Simulation summary

GaInP$_{2}$ [P3m1], +3.6% uniaxial strain along [0001]
functional: GGA-PBEsol
C$_{33}$: 143.4 GPa
C$_{44}$: 31.62 GPa
strain energy per atom: 12.39 meV per atom
uniaxial normal stress (compression negative): 5.026 GPa
ν (Hill average): 0.249
polycrystalline longitudinal sound velocity: 5.157 km s⁻¹

Zr$_{2}$N$_{2}$S [P-3m1], +1.5% biaxial strain in the (0001) plane
functional: GGA-PBEsol
C$_{33}$: 246.8 GPa
C$_{44}$: 99.98 GPa
strain energy per atom: 6.685 meV per atom
mean in-plane normal stress in the tension-positive convention: 4.942 GPa
ν (Hill average): 0.276
polycrystalline longitudinal sound velocity: 6.885 km s⁻¹

AgCu$_{2}$Ni [P4/mmm]
functional: GGA-PBEsol
C$_{33}$: 193.1 GPa
C$_{44}$: 86.83 GPa
ν (Hill average): 0.352
polycrystalline longitudinal sound velocity: 4.899 km s⁻¹
polycrystalline transverse sound velocity: 2.341 km s⁻¹
Debye temperature from elastic constants: 338.6 K

WSi$_{3}$C$_{4}$ [P3m1]
functional: GGA-PBEsol
C$_{33}$: 525.9 GPa
C$_{44}$: 109.6 GPa
ν (Hill average): 0.237
polycrystalline longitudinal sound velocity: 8.427 km s⁻¹
polycrystalline transverse sound velocity: 4.950 km s⁻¹
Debye temperature from elastic constants: 736.1 K

CuAu-ordered Ga2AsP [P-4m2]
functional: GGA-PBEsol
C$_{33}$: 121.8 GPa
C$_{44}$: 60.55 GPa
ν (Hill average): 0.241
empirically estimated Vickers hardness: 7.245 GPa
polycrystalline longitudinal sound velocity: 5.427 km s⁻¹
polycrystalline transverse sound velocity: 3.172 km s⁻¹

AlBAs$_{2}$ [R3m]
functional: GGA-PBEsol
C$_{33}$: 227.8 GPa
C$_{44}$: 51.40 GPa
ν (Hill average): 0.229
empirically estimated Vickers hardness: 9.038 GPa
polycrystalline longitudinal sound velocity: 6.303 km s⁻¹
polycrystalline transverse sound velocity: 3.736 km s⁻¹

ZrNbN$_{2}$ [P4/nmm]
functional: GGA-PBEsol
C$_{33}$: 637.5 GPa
C$_{44}$: 85.42 GPa
ν (Hill average): 0.284
polycrystalline longitudinal sound velocity: 7.885 km s⁻¹
polycrystalline transverse sound velocity: 4.334 km s⁻¹
Debye temperature from elastic constants: 643.8 K

Zn$_{2}$STe [P3m1], -1% biaxial strain in the (0001) plane
functional: GGA-PBEsol
C$_{33}$: 126.8 GPa
C$_{44}$: 21.22 GPa
strain energy per atom: 2.321 meV per atom
mean in-plane normal stress in the tension-positive convention: -1.232 GPa
ν (Hill average): 0.316
polycrystalline longitudinal sound velocity: 4.385 km s⁻¹

AlSc$_{2}$N$_{3}$ [I4/mmm]
functional: GGA-PBEsol
C$_{33}$: 409.4 GPa
C$_{44}$: 182.9 GPa
ν (Hill average): 0.195
polycrystalline longitudinal sound velocity: 10.18 km s⁻¹
polycrystalline transverse sound velocity: 6.266 km s⁻¹
Debye temperature from elastic constants: 944.8 K

TiBeSi [P6$_{3}$/mmc]
functional: LDA
C$_{33}$: 195.8 GPa
C$_{44}$: 135.4 GPa
ν (Hill average): 0.199
polycrystalline longitudinal sound velocity: 8.841 km s⁻¹
polycrystalline transverse sound velocity: 5.419 km s⁻¹
Debye temperature from elastic constants: 776.1 K

Pt$_{2}$Si [P-62m]
functional: GGA-PBEsol
C$_{33}$: 256.6 GPa
C$_{44}$: 100.6 GPa
ν (Hill average): 0.410
polycrystalline longitudinal sound velocity: 4.279 km s⁻¹
polycrystalline transverse sound velocity: 1.669 km s⁻¹
Debye temperature from elastic constants: 231.7 K

Al2BAs3 [P3m1]
functional: GGA-PBEsol
C$_{33}$: 193.0 GPa
C$_{44}$: 40.06 GPa
ν (Hill average): 0.260
empirically estimated Vickers hardness: 7.101 GPa
polycrystalline longitudinal sound velocity: 5.985 km s⁻¹
polycrystalline transverse sound velocity: 3.411 km s⁻¹

WMoC [I-4m2]
functional: r²SCAN
C$_{33}$: 522.1 GPa
C$_{44}$: 161.7 GPa
ν (Hill average): 0.251
polycrystalline longitudinal sound velocity: 6.555 km s⁻¹
polycrystalline transverse sound velocity: 3.778 km s⁻¹
Debye temperature from elastic constants: 541.1 K

Ni$_{2}$CaAs$_{2}$ [I4/mmm]
functional: GGA-PBEsol
C$_{33}$: 156.0 GPa
C$_{44}$: 46.76 GPa
ν (Hill average): 0.304
polycrystalline longitudinal sound velocity: 4.996 km s⁻¹
polycrystalline transverse sound velocity: 2.653 km s⁻¹
Debye temperature from elastic constants: 350.0 K

ScNaS$_{2}$ [R-3m]
functional: GGA-PBEsol
C$_{33}$: 86.13 GPa
C$_{44}$: 32.25 GPa
ν (Hill average): 0.232
polycrystalline longitudinal sound velocity: 6.130 km s⁻¹
polycrystalline transverse sound velocity: 3.622 km s⁻¹
Debye temperature from elastic constants: 442.6 K

CuRuTi$_{2}$ [P4mm]
functional: GGA-PBEsol
C$_{33}$: 245.6 GPa
C$_{44}$: 82.49 GPa
Drude plasma energy ħω_p averaged over directions: 4.078 eV
ħω_p,ab: 3.911 eV
intraband plasma energy for polarisation parallel to the c axis: 4.393 eV
product of resistivity and electron mean free path, averaged over directions: 9.761 10⁻¹⁶ Ω m²